We ran ωB97M-V/SMD//B3LYP-D4 with no outer waters on aqueous [VO3F]²⁻ (tetrahedral, singlet) and found that its IAO-derived charge on the vanadium atom is 1.39 e, its fluorine ligand partial charge from intrinsic atomic orbital analysis is -0.64 e and its mean IAO partial charge per oxo oxygen is -0.92 e.
When the reaction O(surface) + Cl2(g) → 2 Cl(surface) + 1/2 O2(g) on initially bare wurtzite ZnO(10-10), after replacing 0.7 O per nm² by 2 Cl each (1.34 nm² cell) is calculated with RPBE//r2SCAN+rVV10 (remark: not checked against measurements), the average ΔE of reaction over the coverage range from zero to the present coverage is -1.31 eV.
We ran PBE0-D3(BJ) on gaseous VCl3(NHtBu) and found that its d(V-Cl), centre to ligand is 2.154 Å, its d(V-N), centre to ligand is 1.783 Å, its IAO atomic charge at the V centre is 1.20 e and its q(V) of the central atom from Bader analysis is 1.89 e.
When MoCl5 adsorbed on β-Si3N4(0001) with mixed OH/NH termination (6.0 and 6.0 groups per nm², respectively) (1.50 nm² supercell) is calculated with optB88-vdW//r2SCAN+rVV10 (remark: not checked against measurements; includes a surface proton's move; the slab has a lower form), the E_ads of the molecule (negative = bound) is -1.64 eV.